Calculated properties

| Formula | Functional | Result |
|---|---|---|
| CoCr2O4(111) (Fd-3m)/Li2O(111) (Fm-3m) | r²SCAN+rVV10 with HSE06 band edges | VBO (CoCr2O4 relative to Li2O) 0.454 eV; CBO (CoCr2O4 relative to Li2O) -2.36 eV |
| YP(100) (Fm-3m) on GaP(110) (F-43m) | r²SCAN+rVV10 | closest atomic contact across the interface 2.22 angstrom; interface dipole potential step ΔV -0.574 eV |